Calculated properties

The band of the Si-O stretch of OH bonded to Si (mixed with the bend of OH bonded to Si; motion of the slab's own bonds; the higher in wavenumber of 2 such; one mode per cell) at the reacting site after the step O-H* + Si(nPr)Cl3 → O-Si(nPr)Cl2* + HCl on amorphous SiO2 with 4.1 OH per nm² (1.5 nm² cell) was studied in rev-vdW-DF2 (remark: one small patch, and a learned potential made the glass; the product may have lower forms), where its mean length of the stretching bonds equals 1.641 Å.